When HgBr2 (Cmc21) is measured, the density is 6.053 g/cm³ (given as specific gravity). r2SCAN+D4 predicts that HgBr₂ (mercuric bromide) (space group Cmc2₁) has a crystal density of 6.08 g/cm³ and an E_compound − E_competing phases of -135 meV per atom. r2SCAN+rVV10 predicts that ThNbSe₂Br₆ (space group C2/m) has a ΔEf of -1.4 eV/atom. r2SCAN+rVV10 predicts that BaSe7O15 (space group Pm) has a crystal density of 4.50 g/cm³ and an atomization energy per atom of 3.79 eV/atom. r²SCAN predicts that Mn₄NiRh₂Pd (space group P4/mmm) has a mean atomic volume of 14 Å3/atom.